DFT results

At the DFT-HSE06 level, the S$_{\mathrm{Si}}$-Te$_{\mathrm{Si}}$ associate in Si (lowest formation energy configuration for each q) (remark: a charge isn't stable at this strain) shows an E$_{v}$-referenced +1/0 charge-state transition energy at +2% biaxial strain in the (001) plane, most favourable orientation of 0.849 eV and a (+1/0) charge transition level above the VBM at +1% strain under uniaxial stress along [110], most favorable defect orientation of 1.053 eV.